Simulation summary

We ran PBEsol on GeSi [Pnnm, No. 58] (fixed SiSn cell) and found that its bulk modulus is 22 GPa.
We ran SevenNet-0 (machine-learned potential) on YGaN2 [R-3m] and found that its bulk modulus is 172 GPa.
We ran HISS on AuPSr [I-4m2, No. 119] and found that its bulk modulus is 73 GPa.
When Ag₂AlTe₄Zn [Ama2, No. 40] is calculated with PET-OMat-S (machine-learned potential), the bulk modulus is 40 GPa.
When Fe2P-type GePt₂ is calculated with r²SCAN, the bulk modulus is 191 GPa.
We ran EAM (force field) on Mg₃Ti₄ [I4/mmm, No. 139] and found that its bulk modulus is 78 GPa.
We ran PBEsol on Au₃Cu [P6₃/mmc, No. 194] and found that its bulk modulus is 172 GPa.
We ran MACE-MPA-0 (machine-learned potential) on CuK₂Li₂PdS₄ [Cm, No. 8] and found that its bulk modulus is 22 GPa.
When Cd6STeSe4 [C2/m] is calculated with PET-MAD-S 1.6 (machine-learned potential), the bulk modulus is 62 GPa.
We ran r²SCAN on Nb₃TaTi₄ [P4/mmm, No. 123] and found that its bulk modulus is 142 GPa.
We ran r²SCAN on HfNTa₂ [P4/nmm, No. 129] and found that its bulk modulus is 224 GPa.
When Al₂C₂NZr₅ [R-3m, No. 166] is calculated with PET-OMat-S (machine-learned potential), the bulk modulus is 134 GPa.
When BrI₃Ta [C2/m, No. 12] is calculated with HSE06+D3(BJ), the bulk modulus is 21 GPa.
We ran MACE-MPA-0 (machine-learned potential) on RuRh2Al3 [P4/mmm] and found that its bulk modulus is 202 GPa.
When MgSnO2 [I4mm] is calculated with rev-vdW-DF2, the bulk modulus is 63 GPa.
When tellurium (Te) [Pm-3m, No. 221] is calculated with vdW-DF3-opt1, the bulk modulus is 55 GPa. In experiments on Te (P3121), the bulk modulus is 23 GPa (298 K, isothermal).
We ran PET-OMat-S (machine-learned potential) on AsC₂V₄Zn [P-6m2, No. 187] and found that its bulk modulus is 158 GPa.
We ran r²SCAN on CoSn [Pm-3m, No. 221] and found that its bulk modulus is 133 GPa.
When MnFe3Ni12 [P4/mmm] (on the lattice of MnPd3Ni12) is calculated with r²SCAN, the bulk modulus is 152 GPa.
When BaPd3Ge [I4mm] is calculated with PET-MAD-S 1.6 (machine-learned potential), the bulk modulus is 90 GPa.
When Ga₅InNi₄ [Cm, No. 8] is calculated with PET-OMat-S (machine-learned potential), the bulk modulus is 115 GPa.
We ran r²SCAN on Cd₂N₂Sr [P-3m1, No. 164] and found that its bulk modulus is 98 GPa.
We ran r²SCAN on B₂Rh₃Y [P6/mmm, No. 191] and found that its bulk modulus is 224 GPa.
When O₉PbSn₄ [C2, No. 5] is calculated with MACE-MPA-0 (machine-learned potential) (remark: doubtful: the cell is unstable against strain in DFT), the bulk modulus is 75 GPa.
We ran PET-OMat-S (machine-learned potential) on Ir₇Ta [Fm-3m, No. 225] and found that its bulk modulus is 317 GPa.
When Mg₈S₃Se₄Te [P4/mmm, No. 123] is calculated with PET-OMat-S (machine-learned potential), the bulk modulus is 60 GPa.
When Ta5Nb2 [I4/mmm] is calculated with PET-OMAD-S (machine-learned potential), the bulk modulus is 168 GPa.
We ran PET-OMat-S (machine-learned potential) on AuNb₃ [Pm-3n, No. 223] and found that its bulk modulus is 169 GPa.
When calcium silicon nitride (CaSiN₂) [I-42d, No. 122] is calculated with MACE-MPA-0 (machine-learned potential), the bulk modulus is 134 GPa.
We ran SevenNet-0 (machine-learned potential) on Ag₃V [P6₃/mmc, No. 194] and found that its bulk modulus is 105 GPa.
When AlMg₂Pt [P6₃/mmc, No. 194] is calculated with r²SCAN, the bulk modulus is 98 GPa.
When Al₂InS₈Sr₂V [P-42m, No. 111] is calculated with HSE06, the bulk modulus is 35 GPa.